crystal; space group; system; method; remark; result
Hf2ZrTi2S10 (hafnium zirconium titanium sulfide); -; sheet, εyy = +1%, other strain components zero, y in-plane and ⊥ shortest lattice vector; PBEsol; -; "hole effective mass (harmonic mean over directions) 0.194 m₀; E_strain 0.675 meV per atom; uniaxial stress (tension positive) 0.798 N/m"
yttrium tantalate; P21, no. 4; +2% biaxial strain parallel to (001); PBEsol; -; "hole effective mass (harmonic mean over directions) 2.381 m₀; ⟨σ∥⟩ (tension positive) 6.882 GPa"
GeZr2O6; Immm, no. 71; -; PBE; doubtful; hole effective mass (harmonic mean over directions) 1.088 m₀
LaSn2TaO6 (lanthanum tin tantalum oxide); C2/m, no. 12; -; PBEsol; -; hole effective mass (harmonic mean over directions) 0.972 m₀